Simulation summary

[vdW-DF-cx] CaZnSn2O6 (space group R3) (remark: doubtful: it includes the strain energy of another functional's geometry): formation energy from the elements = -2.0 eV/atom